Computed values

Calculations on the Si0.90625Ge0.09375/Si0.25Ge0.75 interface (substrate: Si(110)) with HSE06 + SOC yield an electron barrier from the first layer into the second of 0.0944 eV, a hole barrier from the first layer into the second of -0.706 eV, a calculated first layer's gap of 1.04 eV and a calculated second layer's gap of 0.428 eV.
With HSE06 + SOC, we obtain for In0.5Al0.0625Ga0.4375As/Al0.625Ga0.375As0.3125Sb0.6875 on InP(001) an electron barrier from the first layer into the second of 0.912 eV, a hole barrier from the first layer into the second of -0.375 eV, a calculated first layer's gap of 0.742 eV and a calculated second layer's gap of 1.28 eV.
With HSE06 + SOC, we obtain for InAs/In0.6875Al0.3125As0.1875Sb0.8125 on GaSb(001) an electron barrier from the first layer into the second of 0.868 eV, a hole barrier from the first layer into the second of -0.543 eV, a calculated first layer's gap of 0.263 eV and a calculated second layer's gap of 0.587 eV.
With HSE06 + SOC, we obtain for the Ge/Si0.375Ge0.625 interface (substrate: Si0.25Ge0.75(001)) an electron barrier from the first layer into the second of -0.172 eV, a hole barrier from the first layer into the second of 0.337 eV, a calculated first layer's gap of 0.704 eV and a calculated second layer's gap of 0.869 eV.
Calculations on the In0.3125Ga0.6875As/AlAs0.75Sb0.25 interface (substrate: In0.25Ga0.75As(001)) with HSE06 + SOC yield an electron barrier from the first layer into the second of 0.576 eV, a hole barrier from the first layer into the second of 0.207 eV, a calculated first layer's gap of 0.809 eV and a calculated second layer's gap of 1.59 eV.
With HSE06 + SOC, we obtain for In0.5Al0.5As/GaSb on In0.875Al0.125As(001) an electron barrier from the first layer into the second of 0.356 eV, a hole barrier from the first layer into the second of -0.840 eV, a calculated first layer's gap of 1.14 eV and a calculated second layer's gap of 0.655 eV.
Calculations on the Si0.09375Ge0.90625/Si0.875Sn0.125 interface (substrate: Si(001)) with HSE06 + SOC yield an electron barrier from the first layer into the second of -0.374 eV, a hole barrier from the first layer into the second of 0.461 eV, a calculated first layer's gap of 0.513 eV and a calculated second layer's gap of 0.600 eV.
Calculations on the InAs/In0.0625Al0.5625Ga0.375As0.375Sb0.625 interface (substrate: InP(001)) with HSE06 + SOC yield an electron barrier from the first layer into the second of 1.21 eV, a hole barrier from the first layer into the second of -0.181 eV, a calculated first layer's gap of 0.319 eV and a calculated second layer's gap of 1.34 eV.
With HSE06 + SOC, we obtain for the GaAs0.5625Sb0.4375/Al0.5Ga0.5As interface (substrate: GaAs(001)) an electron barrier from the first layer into the second of 0.207 eV, a hole barrier from the first layer into the second of 0.883 eV, a calculated first layer's gap of 0.866 eV and a calculated second layer's gap of 1.96 eV.
With a dielectric-dependent hybrid + SOC, we obtain for the Sr0.5Ca0.5SnO3/Ba0.5Pb0.5ZrO3 interface (substrate: Sr0.5Pb0.5Hf0.5Sn0.5O3(001)) (remark: this method failed a lab check: barrier for electrons) an electron barrier from the first layer into the second of 1.18 eV.
Calculations on the Ge/Si0.84375Ge0.15625 interface (substrate: Si0.5Ge0.5(001)) with HSE06 + SOC yield an electron barrier from the first layer into the second of -0.546 eV, a hole barrier from the first layer into the second of 0.714 eV, a calculated first layer's gap of 0.681 eV and a calculated second layer's gap of 0.849 eV.
Calculations on the In0.5625Al0.125Ga0.3125As/In0.4375Al0.5625As0.9375Sb0.0625 interface (substrate: InP(001)) with HSE06 + SOC yield an electron barrier from the first layer into the second of 0.482 eV, a hole barrier from the first layer into the second of 0.121 eV, a calculated first layer's gap of 0.771 eV and a calculated second layer's gap of 1.37 eV.
Calculations on the Al0.8125Ga0.1875N/GaN interface (substrate: GaN(0001)) with HSE06 + SOC yield an electron barrier from the first layer into the second of -1.02 eV, a calculated first layer's gap of 4.67 eV and a calculated second layer's gap of 3.22 eV.
Calculations on In0.5Al0.1875Ga0.3125As/In0.1875Al0.8125As0.9375Sb0.0625 on InP(001) with HSE06 + SOC yield an electron barrier from the first layer into the second of 0.589 eV, a hole barrier from the first layer into the second of 0.137 eV, a calculated first layer's gap of 0.931 eV and a calculated second layer's gap of 1.66 eV.
With HSE06 + SOC, we obtain for the In0.5625Ga0.4375As/In0.25Ga0.75As0.75Sb0.25 interface (substrate: InP(001)) an electron barrier from the first layer into the second of 0.192 eV, a hole barrier from the first layer into the second of -0.259 eV, a calculated first layer's gap of 0.601 eV and a calculated second layer's gap of 0.534 eV.
With HSE06 + SOC, we obtain for the In0.4375Ga0.5625As/Al0.5Ga0.5As0.625Sb0.375 interface (substrate: In0.4375Ga0.5625As(001)) an electron barrier from the first layer into the second of 0.861 eV, a hole barrier from the first layer into the second of -0.0983 eV, a calculated first layer's gap of 0.710 eV and a calculated second layer's gap of 1.47 eV.